rev-vdW-DF2 predicts that the band of the C-C stretch of CH3 bonded to C (mixed with the rock of CH3 bonded to C; the higher in wavenumber of 2 such; 2 modes per cell) at the reacting site after the step O-H* + Hf(OEt)4 → O-Hf(OEt)3* + EtOH on α-cristobalite SiO2(101) slab bearing 4.9 single silanols (≡Si-OH) per square nanometer of surface (in-plane cell area of 1.6 nm²) (remark: such values missed their lab check in r2SCAN+rVV10; the product may have lower forms) has an intensity-weighted mean harmonic frequency of 1061 cm^-1.